an MFM capacitor at 0 V (ferroelectric: Pca21 Hf0.5Zr0.5O2 (111), both electrodes: Ir (111)) (6 cation planes thick, ordered alloy, fcc Ir strained to fit the film, abrupt single-domain model, polarization counted from cubic fluorite, with 1/2 O added for each outermost cation at its top interface, polarized toward the top interface, at the interface that the polarization points toward) was studied in r²SCAN+rVV10 (remark: not checked against measurements), where its N_contacts/A for O(film)–Ir(electrode) equals 15.5 per nm², its min. contact length (film O to electrode Ir) equals 1.96 Å, its mean contact distance d(O_film–Ir_electrode) equals 2.16 Å, its N_contacts/A for Hf(film)–Ir(electrode) equals 13.3 per nm², its min. contact length (film Hf to electrode Ir) equals 2.95 Å and its mean contact distance d(Hf_film–Ir_electrode) equals 3.50 Å.